hexagonal tungsten phosphide (P6_3/mmc) was studied in mBEEF, where its computed E_gap equals 0.00 eV. Experiment gives WP (B31, Pnma) a band gap of 0 eV (a metal, no gap). trigonal Ba6NiAu (P-31c) (under +2.25% shear between [1-100] and [0001]) was studied in PET-OMAD-S (machine-learned potential), where its energy relative to the unstrained structure equals 0.595 meV atom⁻¹ and its shear stress σs equals 0.193 GPa. Within HSE06, Cd2Zn2Se3Te (C2) (remark: doubtful: the result may have an error that comes from the set-up or the analysis) is found to have a reciprocal of the direction-averaged inverse hole effective mass of 0.262 m_e. rhombohedral CrMn3Te8 (R-3m) was studied in rev-vdW-DF2, where its cell volume per atom equals 25.7 A^3/atom. Within AM05, trigonal Y2Ag4In3 (P-3m1) (remark: doubtful: it includes the strain energy of another functional's geometry) is found to have a formation enthalpy of -0.32 eV per atom. Within MACE-MPA-0 (machine-learned potential), orthorhombic Mn2HfTeO8 (Cmmm) (remark: doubtful: it relaxed to a cell whose proportions differ from the given one's by over 8%) is found to have a GH of 70.69 GPa, a Young's modulus (Voigt–Reuss–Hill average) of 182.8 GPa, a Voigt-Reuss-Hill Poisson ratio ν_VRH of 0.293, a longitudinal acoustic velocity (polycrystalline average) of 6.213 km s⁻¹, a S-wave velocity of the polycrystalline material of 3.362 km s⁻¹ and an elastic Debye temperature θD of 487.4 K. C8H14O4 (P1) (-0.5% biaxial strain in the (010) plane) was studied in r2SCAN+D3(BJ), where its reciprocal of the direction-averaged inverse hole effective mass equals 3.957 m_e and its mean in-plane stress σ∥ (positive = tensile) equals -0.053 GPa. Within PET-OMat-S (machine-learned potential), tetragonal RuNi3Al4 (P4/mmm) is found to have a formation enthalpy of -0.68 eV per atom. Within PET-OMAD-S+D3(BJ) (machine-learned potential), trigonal Cd2Al2Se3Te2 (P-3m1) is found to have a formation enthalpy of -0.45 eV per atom. Within PBEsol, monoclinic ordered PbZn0.5Hg0.5Te2 (P2/m) is found to have a cell volume per atom of 28.9 A^3/atom. beta-PtO2 (Pnnm) was studied in SevenNet-0 (machine-learned potential), where its cell volume per atom equals 11.3 A^3/atom. Within PET-OMat-S (machine-learned potential), trigonal Pd7Ni2Sn2Sb (P-3m1) (12 GPa) is found to have a cell volume per atom of 14.8 A^3/atom.